- gas-phase dissociation GaCl3(OMe2)⁻ (in loosely held pieces) → GaCl2(OMe2)⁻ (as loosely held pieces) + Cl: ωB97M-V//ωB97X-D3(BJ) (remark: not checked against measurements) dissociation energy at 0 K 2.90 eV
- gas-phase reaction Ta(nPr)Cl4 → TaHCl4 + propene: r²SCAN-D4//PBE0-D3(BJ) (remark: not checked against measurements; the saddle lies below the separated products) activation enthalpy at 298 K (one step) 90.1 kJ/mol
- CH2NH2(a) → CH2(a) + NH2(a), CoSi(100), Co/Si termination: harmonic transition-state theory on optB88-vdW//rev-vdW-DF2 (remark: the same calculation in rev-vdW-DF2 missed its lab check on barriers) log10 of the forward rate constant in s⁻¹ (200 °C) 4.5, log10 of the forward rate constant in s⁻¹ (300 °C) 6.2, log10 of the forward rate constant in s⁻¹ (400 °C) 7.4, log10 of the backward rate constant in s⁻¹ (300 °C, per site at unit coverages) 2.3
- vacant O site in a stack of non-crystalline HfO2 between TaN(001) contacts with 4.8×10¹⁴ more O atoms per cm², in a-HfO2, 5.7 Å from the outermost atomic plane of the electrode at interface 1, coordinated by 3 Hf, 8.0×10¹³ cm⁻²: HSE (remark: one site in one model; only metastable here; includes a wider rearrangement of the stack; not checked against measurements) formation energy at the electrode's Fermi level (against O2 molecules) 6.10 eV, scavenging energy to move this site's O into the electrode (negative if favourable) (in a vacancy of N that the electrode already has) 4.56 eV, energy to move this site's O to the nearer interface (negative if favourable) 2.91 eV